Simulation summary

Within PET-OMat-S (machine-learned potential), Co3IrTaTi (R3m, No. 160) is found to have an energy of formation of -0.35 eV per atom.